crystal & theory & remark & result \\
\hline
cubic RuAl(100) on InSe(0001) [P-6m2] & r²SCAN+rVV10 & - & shortest nearest-neighbour distance across the interface 2.43 Å; interface dipole barrier -0.602 eV \\
rhombohedral LaCuO2(11-20) with a tetragonal TaP(001) overlayer & r²SCAN+rVV10 with HSE06 band edges & this method failed a lab check: a barrier's change between two metals on one substrate & n-SBH 0.767 eV; p-SBH 3.05 eV \\
rhombohedral Bi2Se3(0001)/rhombohedral Al2O3(0001) heterostructure & r²SCAN+rVV10 with HSE06 band edges & - & valence band offset (film relative to the substrate) 1.33 eV; conduction band offset (film relative to the substrate) -6.65 eV \\
InxGa1−xP (x = 0.375)/ZnSe1−xTex (x = 0.1875), coherently strained to (110)-oriented GaAs & HSE06 + spin-orbit coupling & this method failed a lab check: barrier for electrons & conduction band offset (second layer relative to the first layer) -0.0308 eV \\
hexagonal MnSb(10-10) on hexagonal SrIn2P2(10-10) & r²SCAN+rVV10 & - & shortest nearest-neighbour distance across the interface 2.60 Å; interface dipole barrier 1.22 eV \\
hexagonal SrPd5(10-10) on SiC(110) [F-43m] & r²SCAN+rVV10 & - & shortest nearest-neighbour distance across the interface 2.13 Å; interface dipole barrier 0.0888 eV \\
monoclinic NbTe2(20-1) on rhombohedral Bi2Te3(0001) & r²SCAN+rVV10 & - & shortest nearest-neighbour distance across the interface 3.61 Å; interface dipole barrier 0.194 eV \\
fcc Cu(111) on orthorhombic SrGa2Te4(010) & r²SCAN+rVV10 & - & shortest nearest-neighbour distance across the interface 2.62 Å; interface dipole barrier 1.62 eV \\
monoclinic YTaO4(001)/trigonal La2O3(01-11) heterostructure, coincidence cell 3 & r²SCAN+rVV10 with HSE06 band edges & - & valence band offset (film relative to the substrate) -0.755 eV; conduction band offset (film relative to the substrate) -0.396 eV \\
Cmcm Ca3VN3(001) on I-42d CuGaSe2(110) & r²SCAN+rVV10 with HSE06 band edges & - & valence band offset (film relative to the substrate) -0.381 eV; conduction band offset (film relative to the substrate) 0.162 eV \\
Ru3Ir on amorphous Al2O3 & r²SCAN with HSE06 band edges & a learned potential made the glass; doubtful & p-SBH 3.84 eV \\
orthorhombic Ag2GeS3(100)/vacancy-ordered double perovskite Cs2ZrCl6(111) heterostructure & r²SCAN+rVV10 with HSE06 band edges & - & valence band offset (film relative to the substrate) 1.93 eV; conduction band offset (film relative to the substrate) -1.37 eV \\